Computed values

AlGa2SbAs2 in P3m1; r²SCAN+D3(BJ) (remark: doubtful: it includes the strain energy of another functional's geometry); energy of mixing ΔE_mix (reference states: Ga3SbAs2 and Al3SbAs2, both in space group P3m1) -5.399 meV/atom